Simulation summary

| Formula | Space group | Case | Theory | Remark | Relative energy E_rel (reference: Pnnm structure) [meV per atom] |
|---|---|---|---|---|---|
| Cl2 Sr1 | No. 141 | - | DFT (PBEsol) | - | 14.02 |
| Br2 Ca1 | No. 164 | - | TPSS | doubtful: it includes the strain energy of another functional's geometry | -15.99 |
| Fe1 Se2 | No. 194 | - | revTPSS | doubtful: it includes the strain energy of another functional's geometry | 163.5 |
| Fe1 Sb2 | No. 140 | - | rVV10 | not the ground state; doubtful | 200.6 |
| orthorhombic InS | - | started as P21/c | DFT (PBEsol) | - | 0.00 |
| Ge2 Pt1 | No. 191 | - | DFT (LDA) | doubtful: it includes the strain energy of another functional's geometry | 637.4 |
| Al2 O5 Si1 | No. 15 | - | rigid-ion Morse (force field) | - | -14.81 |
| In1 Se1 | No. 62 | - | DFT (r2SCAN) | doubtful: it includes the strain energy of another functional's geometry | 116.3 |
| O8 P2 Te1 | No. 12 | - | MACE-MPA-0+D3(BJ) (machine-learned potential) | - | 30.43 |
| Ag1 As2 | No. 140 | - | DFT (PBEsol) | doubtful: it includes the strain energy of another functional's geometry | 69.20 |